Computed values

[derived from HSE06 and from r2SCAN's bands fitted to HSE06's (with spin-orbit coupling)] defect chalcopyrite Ga2ZnS4, temperature: 300, bands: hse06, carriers: holes, doping: 19: bandgap calculated with spin–orbit coupling (SOC) = 3.47 eV
[derived from HSE06 and from r2SCAN's bands with HSE06's correction to the gap (with spin-orbit coupling)] ScHI2 (R3m), temperature: 300, carriers: holes, doping: 19: bandgap calculated with spin–orbit coupling (SOC) = 2.69 eV
[r2SCAN's bands with HSE06's correction to the gap (with spin-orbit coupling)] Be2CuBS4 (Pc), temperature: 300, carriers: holes, doping: 19: bandgap calculated with spin–orbit coupling (SOC) = 3.37 eV
[derived from HSE06 and from r2SCAN's bands with HSE06's correction to the gap (with spin-orbit coupling)] MgCuRbSe2 (I-4m2), temperature: 300, carriers: holes, doping: 19: bandgap calculated with spin–orbit coupling (SOC) = 2.42 eV